DFT results

a-InGaZnO4 cooled at a rate of 3 × 10¹² K/s, H atom (neighbours Ga at 1.61 Å (which has 3 O), In at 2.02 Å (4 O); nearest O at 2.40 and 2.51 Å) at an O vacancy with one H 4.1 Å away (charge 0; as H on metal; the missing O was bonded to 1 In, 1 Ga and 1 Zn; the metals nearest to the vacant site are In at 2.2 Å, Zn at 2.3 Å, In at 2.5 Å, Zn at 2.5 Å and Zn at 3.2 Å) by r²SCAN (remark: a learned potential made the glass; the structure isn't a minimum in HSE06; it may ionize in a larger cell; this form is never the stable one in HSE06) → net s spin on the atom (in its PAW sphere) 0.004 electrons